Calculations on Rb2PuSi3O9 (space group P63/m) with r²SCAN yield an electron effective mass mn* (density of states) of 12 m0, an effective DOS Nc (T = 300 K) of 1e+21 per cm³, a splitting between the lowest CB and the next like-spin CB of 0.00 eV, a ΔE from CBM to opposite-spin CBM of 0.96 eV, an effective mass of a hole (m*h) of 9.4 m0 and a valence band DOS mass of 11 m0.